First-principles data

When triclinic Gd₄Zr₃O₁₂ (P-1, triclinic) (for T = 300 K) is calculated with r2SCAN, the lattice thermal conductivity is 6.0 W/m-K, the k_L (no isotope scattering) is 6.0 W/m-K, the lattice thermal conductivity of a polycrystal with 100 nm grains is 3.7 W/m-K, the lattice thermal diffusivity is 2.5 mm²/s, the isochoric heat capacity Cv is 2.42 MJ/(m³ K) and the specific-heat-weighted anharmonic phonon linewidth in percent of frequency is 2.1.
When Li3RuO4 (P2/c) (at 300 K) is calculated with r2SCAN, the a-axis κ_ph within one 100 nm crystallite is 2.7 W/m-K, the intragranular κ_lat along the b axis (grain size 100 nm) is 2.6 W/m-K and the κ_L ∥ c (within one 100 nm grain) is 3.3 W/m-K.
When orthorhombic La₂TeS₂ (Immm, orthorhombic) (for T = 300 K) is calculated with r²SCAN+rVV10, the median free path ℓ of the phonons that carry heat is 15 nm, the median heat-carrier speed is 2.0 km/s and the κ-weighted median phonon relaxation time is 7.2 ps.
We ran r2SCAN on monoclinic NaGaCr₂O₈ (C2/m, monoclinic) and found that its r.m.s. amplitude of vibration of sodium parallel to the a axis at 298 K is 0.153 Å, its √⟨u_b²⟩ of Na at 298 K is 0.156 Å, its rms displacement of Na along c at 298 K is 0.110 Å, its r.m.s. amplitude of vibration of gallium parallel to the a axis at 298 K is 0.094 Å, its √⟨u_b²⟩ of Ga at 298 K is 0.076 Å and its rms displacement of Ga along c at 298 K is 0.098 Å.